Simulation summary

Q: What does PBE+U give for Rb2KFeF5 (space group P4/mbm)?
A: The lattice constant a is 7.463 Å and the lattice constant c is 6.637 Å.

Task: estimate the PBE+U result for Eu2Ag8As (space group Amm2).
Answer: largest spin moment on one atom 6.740 μB

Q: What does DFT (PBEsol) give for In2AlN3 (space group Cmc21)?
A: The theoretical smallest direct gap is 0.659 eV.

Q: What does MACE-MPA-0 (machine-learned potential) give for ZrCo2H4 (space group I41/a)?
A: The energy of formation is -0.3 eV/atom.